* Ga4P2AsSb [P2221], Sn incorporated on the As sublattice, 1 in 4: TM (remark: doubtful: it includes the strain energy of another functional's geometry) substitution energy 1.7 eV
* Pd8Au2Te [C2/m], (100) surface, 20.6 Å film: r2SCAN+SOC density of states within about 0.2 eV of the Fermi level 0.705 states/eV per atom
* La3SbO7 [Cmcm], neutral H interstitial, 44-atom cell: HISS calculated widest gap near the Fermi level 3.056 eV, calculated gap between filled and empty levels 1.685 eV, net spin moment of the cell 1 μB, largest spin moment on one atom 0.183 μB
* VGe [P213], (001) surface, 4.8 Å film: DFT (r2SCAN) density of states within about 0.2 eV of the Fermi level 0.672 states/eV per atom
* Co3NiB4 [Cm]: MACE-MPA-0 (machine-learned potential) shear modulus (Hill average) 114.3 GPa, Young's modulus (Hill average) 298.1 GPa, highest zone-centre vibration of the computed cell 683.6 cm⁻¹, energy of mixing from CoB and NiB in the Cmcm structure 1.443 meV/atom, Poisson's ratio (Hill average) 0.304, longitudinal speed of sound in a polycrystal 7.438 km/s
* FeMnCo2Ni8 [P-31m]: MEAM (force field) volume 11 Å³ per atom
* MgTi5Ni6 [C2/m], Ag incorporated on the Ti sublattice (site 2 of 3), 1 in 10: mBEEF (remark: doubtful: it includes the strain energy of another functional's geometry) substitution energy 0.5 eV
* Ti5C4O [Immm], (001) surface, 15.2 Å film: DFT-LDA (remark: doubtful: it includes the strain energy of another functional's geometry) surface energy 3.9 J/m²
* Rh2AgGa2 [P4/mbm]: DFT (r2SCAN) density of states within about 0.2 eV of the Fermi level 0.342 states/eV per atom
* Ti6CoCu5 [Cmm2], (010) surface, 12.9 Å film: DFT (PBEsol) surface energy 1.9 J/m²
* Fe4Co3, (001)-oriented slab, about 10 Å thick ({100} on the underlying cubic axes), with Mn for the outermost Fe: MS-B86bl work function 3.6 eV
* VNICl3, S incorporated on the Cl sublattice (site 3 of 3) in a sheet, 5.56% S: optPBE-vdW (remark: doubtful) ionization potential 6.7 eV
* SrInSn4 [Immm]: DFT (PBEsol) energy of formation -0.3 eV per atom
* Ta4AlGe [I422]: DFT (r2SCAN) density of states within about 0.4 eV of the Fermi level 0.568 states/eV per atom
* Ba2HfSe4 [P21/m]: DFT (r2SCAN) lattice constant a 7.456 Å, lattice constant b 7.303 Å, lattice constant c 9.196 Å
* LaY2Ga6 [P-31m], Sn incorporated on the Ga sublattice, 1 in 18: DFT (r2SCAN) substitution energy 0.4 eV